RhAuBi₄ in P4/mmm, 197Au Mössbauer resonance / r2SCAN+rVV10 / quadrupolar splitting for Au: -0.20 mm/s / principal EFG component V_zz at the Au site: -1.85 ×10²¹ V/m² / asymmetry parameter of the electric field gradient at Au: 0.00
MnFe₂CoP₂ in Pmc2₁ / r2SCAN+SOC / MAE/V: 0.33 MJ/m³ / magnetic anisotropy energy (MAE): 0.070 meV per magnetic atom / anisotropy field: 0.78 T / magnetic hardness parameter √(K/(μ₀M_s²)): 0.61 / upper bound on (BH)_max: 228 kJ/m³
Ta2O5 in C2/m / r2SCAN / root-mean-square displacement of Ta along one axis at 298 K: 0.057 Å / root-mean-square displacement of O along one axis at 298 K: 0.090 Å
RbNa₂BO₃ in Pmmn, Pr_Na / r2SCAN with HSE06 band edges (remark: further charges may be stable; 4f levels left out) / E_CBM - E(+/0): 0.39 eV